Compound & Symmetry & Case & Functional & Remark & Enthalpy difference with respect to the Fm$\bar{3}$m structure [meV per atom] \\
\hline
In2Cu & P4/mmm & at 20 GPa & SCAN & doubtful: it includes the strain energy of another functional's geometry & 136.7 \\